First-principles data

When a freestanding [110]-oriented nanowire, 0.99 nm in diameter, of tetragonal Os2Al3 in I4/mmm, no. 139 (25 atoms per repeat, as Al15Os10) is calculated with PBEsol on rescaled r²SCAN geometries (remark: not checked against measurements; partly reconstructed from the ideal cut), the energy ΔE above the bulk crystalline phase (T = 0 K) is 0.919 eV atom⁻¹ and the (E − E_bulk)/A at 0 K (A the nominal surface area) is 2.68 J/m².
When a freestanding [10-10]-oriented nanowire, 0.99 nm in diameter, of trigonal Cu2Al3 in P-3m1, no. 164 (38 atoms per repeat, as Al22Cu16) is calculated with r²SCAN (remark: not checked against measurements; magnetic here, unlike the bulk, perhaps spuriously), the energy ΔE above the bulk crystal at T = 0 K with Cu metal as the reservoir for atoms in excess of stoichiometry is 0.548 eV atom⁻¹ and the 0 K surface excess energy per nominal area with a metallic Cu reservoir for off-stoichiometric atoms is 1.51 J/m².
When a freestanding [10-10]-oriented nanowire, 0.59 nm in diameter, of hexagonal Ti (titanium) in P63/mmc, no. 194 (8 atoms per repeat) is calculated with PBEsol on rescaled r²SCAN geometries (remark: not checked against measurements; partly reconstructed from the ideal cut), the energy ΔE above the bulk crystalline phase (T = 0 K) is 1.572 eV atom⁻¹ and the (E − E_bulk)/A at 0 K (A the nominal surface area) is 2.19 J/m².
When a freestanding [111]-oriented nanowire, 1.26 nm in diameter, of cubic ScAl in Pm-3m, no. 221 (38 atoms per repeat, as Al19Sc19) is calculated with RPBE on rescaled r²SCAN geometries (remark: not checked against measurements; partly reconstructed from the ideal cut), the energy ΔE above the bulk crystalline phase (T = 0 K) is 0.456 eV atom⁻¹ and the (E − E_bulk)/A at 0 K (A the nominal surface area) is 1.17 J/m².
When a free-standing 0.4 nm thick (001) film of Pt2Si in I4/mmm (3 atomic layers, both faces Si-terminated) is calculated with RPBE on rescaled r²SCAN geometries (remark: not checked against measurements), the E − E_bulk per atom (0 K, μ of excess atoms set to that of diamond-cubic Si) is 0.324 eV atom⁻¹ and the nominal-area surface energy γ (0 K, excess atoms at the chemical potential of bulk Si in the diamond structure) is 0.65 J/m².